Computed values

compound  system  functional  remark  average Bader charge of Ca [e]  average Bader charge of Hf [e]  average Bader charge of W [e]  average Bader charge of O [e]
HfO₂, tetragonal, S.G. P42/nmc, cation sites 6.25% Ca and 6.25% W  zero pressure, one Hf₂₈Ca₂W₂O₆₄ SQS  r²SCAN+rVV10  the tetragonal cell is distorted, and is tetragonal only on average  1.59  2.74  3.14  -1.35